compound; symmetry; functional; calculated E_g [eV]; experiment
RuTl₆O₆; R-3; HSE06 hybrid DFT; 0.0; -
Sn₂Au₂PtGe₂; C2/m; HSE06 hybrid DFT; 0.0; -
Pu2C3-type Lu2C3; I-43d; r2SCAN meta-GGA; 0.0; band gap = 0 eV (Pu2C3 type, a metal, no gap)
TlHgKTe; F-43m; HSE06 hybrid DFT; 1.6; -
AlAg₄Mg₃; R-3m; r2SCAN meta-GGA; 0.0; -
N₂H₈MnF₆; P6₃mc; HSE06 hybrid DFT; 5.7; -
C₃H₂AgN₃O₃; P2₁/c; HSE06 hybrid DFT; 3.5; -
AuCo₄Nb; F-43m; HSE06 hybrid DFT; 0.0; -
BiNiCeH₂; P6₃/mmc; r2SCAN meta-GGA; 0.0; -
ScPaGe2O8; I-4m2; HSE06 hybrid DFT; 5.1; -
ScNi2Cu; I4/mmm; r2SCAN meta-GGA; 0.0; -
Zn₄RhLa; F-43m; HSE06 hybrid DFT; 0.5; -